| crystal | symmetry | case | functional | remark | result |
|---|---|---|---|---|---|
| a free-standing (110) film of 8 cation layers cut from polar orthorhombic (Pca21) Hf0.5Zr0.5O2 | - | polar axis c, Hf and Zr in alternate planes, at -3% biaxial strain, bare | LDA on r2SCAN+rVV10 geometries | not checked against measurements; it may have no barrier to the lower form; only metastable | surface energy (mean of both faces, relative to the equally strained crystal) 1.96 J/m2; energy relative to the bulk monoclinic (P21/c) phase without strain 609.6 meV per cation; magnitude of the difference between its faces' vacuum levels 0.01 eV |
| free-standing β-Ga2O3 (001) slab (C2/m phase) with 6 cation layers | - | indexed on a 12.2 × 3.0 × 5.8 Å cell, 2×1 cell, with 1 × (O replaced by 2 F) on each face per 37 Å² cell | r2SCAN+rVV10 | not checked against measurements | surface energy (mean of both faces, relative to the crystal and free HF and H2O at 0 K) 0.89 J/m2; energy relative to the bulk β (C2/m) phase and free HF and H2O at 0 K 172.3 meV per cation; energy change from the bare film (per O replaced by 2 F, taking up HF and giving off H2O, negative if favorable) -2.279 eV; magnitude of the difference between its faces' vacuum levels 0.00 eV; change in ionisation energy from the bare film (from the bulk band edge, mean of both faces) -1.09 eV |
| free-standing (110) slab of polar orthorhombic (Pca21) HfO2 with 8 cation layers | - | polar axis along c, 1 O replaced by NH on each surface per 36 Å² cell | PBEsol on r2SCAN+rVV10 geometries | not checked against measurements | surface energy (mean of both faces, relative to the crystal and free NH3 and H2O at 0 K) 2.13 J/m2; energy relative to the bulk monoclinic (P21/c) phase and free NH3 and H2O at 0 K 667.4 meV per cation; energy of the crystal that it was cut from relative to the bulk monoclinic (P21/c) phase 60.0 meV per cation; energy change from the bare film (per O replaced by NH, taking up NH3 and giving off H2O, negative if favorable) 1.029 eV |
| HfSi | Pnma | (201) surface, outer planes as cut: Si/HfSi/Hf/Hf at depths of 0.0/0.6/1.2/1.4 Å, axes: 6.9 × 3.8 × 5.2 Å | RPBE//rev-vdW-DF2 | not checked against measurements | surface energy 2.05 J/m2 |
| Mo | Im-3m | (3 3 -2) surface, unreconstructed, vicinal to (110) | PBEsol | not checked against measurements | surface energy 3.37 J/m2 |
| antipolar o-ZrO2 (001) film (Pbca, freestanding, 8 cation layers thick) | - | 10.1 x 5.3 x 5.1 Å reference cell for hkl, uncovered surfaces | PBEsol on r2SCAN+rVV10 geometries | not checked against measurements | surface energy (mean of both faces) 1.68 J/m2; energy relative to the bulk monoclinic (P21/c) phase 388.8 meV per cation; energy of the crystal that it was cut from relative to the bulk monoclinic (P21/c) phase 41.0 meV per cation; magnitude of the difference between its faces' vacuum levels 0.00 eV |
| NiSi2 | - | (113) surface, fluorite structure, unreconstructed, terrace ending in a whole Si-Ni-Si layer, vicinal to (111), lowest-energy edge termination in PBEsol at midway chemical potentials, whose least coordinated atom is Si with 5 neighbours, stoichiometric | PBEsol | not checked against measurements | surface energy 1.51 J/m2 |
| platinum silicide (PtSi) | Pnma, #62 | (201) face, outer planes as cut: Si/Pt/Pt/Si at depths of 0.0/0.1/1.1/1.2 Å, axes: 5.7 × 3.6 × 6.0 Å | optB88-vdW//rev-vdW-DF2 | not checked against measurements | surface energy 1.51 J/m2 |
| unsupported (110) thin film of I41/amd anatase TiO2 with a thickness of 8 metal-atom layers | - | unpassivated | HSE06 on r2SCAN+rVV10 geometries | not checked against measurements | surface energy (mean of both faces) 1.21 J/m2; magnitude of the difference between its faces' vacuum levels 0.01 eV |
| a free-standing (11-20) film of 4 cation layers cut from hexagonal (P-3m1) La2O3 | - | indexed on a 3.9 × 3.9 × 6.1 Å cell, bare | HSE06 on r2SCAN+rVV10 geometries | not checked against measurements | surface energy (mean of both faces) 1.02 J/m2; energy relative to the bulk hexagonal (P-3m1) phase 658.8 meV per cation; magnitude of the difference between its faces' vacuum levels 0.00 eV |
| cobalt disilicide (CoSi2) | - | (335) face, CaF₂ structure, non-reconstructed, cut off-axis from (111), complete Si–Co–Si sandwich atop each terrace, step-edge termination with the third lowest PBEsol energy midway between the Si-rich and Co-rich limits, fewest neighbors on Co (4), 1 fewer Si per edge repeat than bulk and terraces account for | r2SCAN+rVV10 on rescaled PBEsol geometries | not checked against measurements | surface energy (chemical potentials midway between the pure elements' limits) 2.43 J/m2 |
| rhodium (Rh) | Fm-3m, #225 | (301) face, unreconstructed (100) vicinal | LDA on rescaled PBEsol geometries | not checked against measurements | surface energy 3.26 J/m2 |